Calculated properties

According to r²SCAN on PBEsol geometries, Al randomly substituted for Hf in cubic Hf1 N1 (Fm-3m, cubic) (12% of Hf sites, equivalent to 5.8 per 100 total lattice sites) has a density of states at the Fermi level of 0.27 states/(eV atom).
At the ωB97M-V//ωB97X-D3(BJ) level, gaseous CH3C(CH)CH3 (remark: not checked against measurements) shows an adiabatic ionization energy (the cation is rearranged) of 6.93 eV.
At the DFT (r2SCAN) level, Rh–Si vacancy pair in cubic Rh1 Si1 (P213, cubic) (remark: this method missed its lab check on diffusion in compounds; a lower path may exist) shows a migration barrier of 1.32 eV, an activation energy of diffusion, formation plus migration (stoichiometric crystal at 300 °C) of 3.42 eV and a migration barrier counted from the lowest metastable state on its path of 1.29 eV.
According to DFT (r2SCAN), Ag at the Cu(111)/TaN(0001) coincidence interface with N-terminated WC-type TaN (1 solute per 0.66 nm², 4:3 surface unit cell match, twist angle 30°, TaN strain -0.6% and -0.6%) (remark: not checked against measurements; an idealized interface, with no sites tried inside the TaN; the fracture surfaces are metastable; the host has moments that may be an artifact) has a free-surface segregation energy from a substitutional site in bulk Cu (negative if bound) (solute on the TaN fracture surface) of 0.23 eV.
According to rev-vdW-DF2, scission of surface-bound Ir(CH2CHCH)(CO)3 into surface-bound Ir(CO)3 and CH2CHCH on Ir(111) (remark: this method puts whole depositions too far uphill) has a reaction energy (each species adsorbed separately) of -0.57 eV.
At the one-shot HSE06 on r²SCAN+rVV10 orbitals and geometries level, a slab model of the monoclinic HfO2 (001) surface (P21/c, free-standing, 6 cation layers) (1×2 in-plane supercell, unpassivated) (remark: not checked against measurements; the k-mesh can miss a band edge) shows an electron affinity (from the bulk band edge, mean of both faces) of 3.04 eV.
According to DFT (r2SCAN), an O atom (neighbours Ga at 1.90 Å (which has 4 O), Ga at 2.01 Å (5 O), Ga at 2.08 Å (6 O), In at 2.25 Å (6 O); 3.87 Å from the defect) at interstitial H (charge -1; as H on metal; nearest metals In at 1.9 Å, In at 2.3 Å, In at 2.7 Å, In at 3.2 Å and Ga at 3.4 Å) in amorphous indium gallium oxide with an atomic In:Ga ratio of 1:1 (remark: not checked against measurements; a learned potential made the glass; usually not the lowest form at this charge; without the cell's charged background, about 0.2 eV higher per unit of positive charge; with the core hole its sign may differ) has an initial-state O 1s binding-energy shift (relative to its element's mean in the defect-free film) of 0.17 eV and an initial-state O 1s binding-energy shift (relative to the same atom without the defect) of -0.41 eV.
At the HISS level, Cl_O in amorphous Ga-Zn oxide (Ga:Zn = 1:5) (O site initially coordinated by four Zn (1.90, 1.95, 1.99, 2.06 Å), Fermi level at the CBM, chemical potentials from ½Cl2 and ½O2) (remark: a learned potential made the glass; not checked against measurements; one site in one model) shows a formation energy (charge +1) of 2.18 eV.
According to DD-PBE0 on r²SCAN geometries, an extra Tl atom in organosilicate glass (SiCOH) with CH2 as a quarter of its bridges (charge state +1, E_F at midgap, averaged over the lowest-energy site of each cell) (remark: not checked against measurements; the glass is a bond-switching model) has a solution energy (against a free Tl atom) of -1.56 eV.
According to rev-vdW-DF2, the band of the wag of GeH2 bonded to Ge and Si (one mode per cell) at the reacting site after the step Ge2H6(g) → Ge2H5* + H* (at neighbouring atoms of two dimers in one row (bare Si and bare Si)) on bare silicon (001) surface with a 2×1 reconstruction (cell area 2.4 nm²) (remark: not checked against measurements; the product may have lower forms) has an infrared intensity (per cell, field normal to the surface) of 36 km/mol.
According to LAK on r²SCAN geometries, a Ga atom (neighbours O at 1.82, 1.84 and 1.85 Å; nearest metal Zn at 3.04 Å; 1.84 Å from the defect) with the most spin in its sphere at an O vacancy (charge +1; the missing O was bonded to 3 Ga; nearest metals Ga at 1.8 Å, Ga at 2.0 Å, Ga at 2.2 Å, Zn at 2.9 Å and Ga at 2.9 Å) in amorphous In-Ga-Zn oxide (In:Ga:Zn = 1:4:1) (remark: a learned potential made the glass; it may ionize in a larger cell; this form is never the stable one in HSE06) has a net s spin on the atom (in its PAW sphere) of 0.107 electrons, a net p spin on the atom (in its PAW sphere) of 0.093 electrons and a net d spin on the atom (in its PAW sphere) of 0.005 electrons.
According to LAK on r²SCAN geometries, a Ga atom (bonded to 5 O at 1.86 to 2.33 Å) in amorphous In-Ga-Zn oxide (In:Ga:Zn = 2:1:1) (defect-free, quenched sample 6) (remark: such values missed their lab check; a learned potential made the glass) has a quadrupole coupling C_Q of ⁷¹Ga of 23.9 MHz.